Pt3NiO8, atomically thin sheet by HISS → calculated widest gap near the Fermi level 2.931 eV, calculated gap between filled and empty levels 2.931 eV
Al7P2As5 (I-4m2), neutral P interstitial, 70-atom cell by r²SCAN+D4 → net spin moment of the cell 1 μB, largest spin moment on one atom 0.282 μB
RbAlSbH (R3m, rhombohedral) by PBEsol → volume 26.8 Å³ per atom
orthorhombic copper metagermanate by mBEEF (remark: not the ground state) → largest spin moment on one atom 0.709 μB
inverse spinel dimagnesium titanate (Imma, orthorhombic), N at the O position (N(O)) (next to 3 Mg and 1 Ti), 1 in 16 by B3LYP (remark: doubtful: the run may have ended in a false, metastable or unconverged electronic or spin state) → calculated widest gap near the Fermi level 1.675 eV, calculated gap between filled and empty levels 0.000 eV
Pb2CdS3 (Immm, orthorhombic), (001)-oriented surface, 6.1 Å film by LDA (remark: doubtful: it includes the strain energy of another functional's geometry) → surface energy 0.70 J/m²
Fr3YLu2S6 (C2/m, monoclinic) by r2SCAN → bulk modulus 46 GPa
Hf2ZrFe4Ge4 (C2/m, monoclinic), neutral Hf-on-Ge antisite defect (Hf(Ge)) (6-fold site), 33-atom cell by PBEsol → density of states within about 0.4 eV of the Fermi level 0.838 states/eV per atom, spin polarisation near the Fermi level -27.68 %, net spin moment of the cell 12.04 μB, largest spin moment on one atom 1.628 μB
Sr4BiTe3 (Pm-3m, cubic), neutral Te-on-Sr antisite defect (Te(Sr)) (next to 2 Bi and 4 Te), 32-atom cell, from the pure elements by MACE-MPA-0 (machine-learned potential) → formation energy 3.55 eV
La2Ir2Pt2P3 (I-4m2, tetragonal), (100)-oriented surface, 8.2 Å film by SOGGA (remark: doubtful: it includes the strain energy of another functional's geometry) → surface energy 1.75 J/m²
Al2GeS (I-42d, tetragonal), (110)-oriented surface, 3.9 Å film by WC → ionization energy 5.18 eV
Ba3RuN3 (P63/m, hexagonal), (0001)-oriented surface, 8.2 Å film by PBEsol → density of states within about 0.2 eV of the Fermi level 1.138 states/eV per atom